Calculated properties

MoPI (P6<sub>3</sub>mc, hexagonal), sheet, 3-layer / PBE+D3(BJ) / calculated band gap: 0.00 eV
AsSbSeTe<sub>2</sub> (R3m, rhombohedral), sheet, 2-layer / HSE06@PBE / calculated band gap: 0.75 eV